CdI2-type SiS2 in P-3m1, -0.5% uniaxial strain along [11-20] / BEEF-vdW / energy relative to the unstrained cell 0.305 meV/atom / uniaxial stress, positive in tension -0.901 GPa